Computed values

| Crystal | Space group | Case | Method | Result |
|---|---|---|---|---|
| Bi1 Er2 S2 | I4/mmm | - | HSE | average DOS within approximately ±0.2 eV of the Fermi level 0.369 states/eV per atom; spin polarization near the Fermi level -92.88 %; largest local spin magnetic moment μ$_{spin}$ 3.006 μB |
| TiGe3 | I4/mmm | on the lattice of TiGa3 | GGA-PBEsol | average DOS within approximately ±0.2 eV of the Fermi level 0.568 states/eV per atom; ⟨v$_{F}$⟩ 4.595 10⁵ m/s |
| Mo1 Pd8 | I4/mmm | - | rVV10 | average DOS within approximately ±0.2 eV of the Fermi level 0.901 states/eV per atom |
| S3 Sc2 Y1 | P$\bar{3}$m1 | - | MS1 | average DOS within approximately ±0.2 eV of the Fermi level 0.491 states/eV per atom |